r2SCAN+SOC run on GaSiTe (No. 166) (remark: The undoped crystal's own electrons and holes change the coefficient by 10 μV/K or more up to 10¹⁸ per cm³ at 900 K, and the second set's often at heavier doping and lower temperature too. Those values hang on the gap, and on giving electrons and holes the same relaxation time. r2SCAN usually makes a gap too narrow. HSE06 gives these bands a gap of 1.08 eV) finished: undoped Seebeck coefficient with scattering by density of states (600 K) = 418 μV/K, undoped Seebeck coefficient with scattering by density of states (900 K) = 301 μV/K
HSE06+SOC run on As2SeS2 (P21/c) finished: undoped Seebeck coefficient with scattering by density of states (900 K) = -897 μV/K